DFT results

| formula | theory | remark | energy change on dissociation at 0 K [eV] |
|---|---|---|---|
| gas-phase dissociation GeMe(CF3)⁻ → GeMe⁻ + CF3 | ωB97M-V//ωB97X-D3(BJ) | not checked against measurements | 3.49 |
| anion dissociation (IrClBr3⁻ → IrBr3 + Cl⁻, gas phase) | ωB97M-V//ωB97X-D3(BJ) | not checked against measurements | 3.27 |